First-principles data

Calculations on Ga₄Zn₈ScLa (C2/m) with SOGGA (remark: doubtful: it includes the strain energy of another functional's geometry) yield an energy of mixing from ScZn4Ga2 and LaZn4Ga2 in the Cmmm structure of 12.70 meV/atom.